First-principles data

According to r2SCAN+rVV10, elpasolite Cs2NaSbCl6 has a calculated E$_g$ of 3.37 eV.
According to r2SCAN meta-GGA, tetragonal Hf$_4$TaN$_4$ [I4/m, tetragonal] has a net magnetic moment μ of 0.00 μ_B/atom.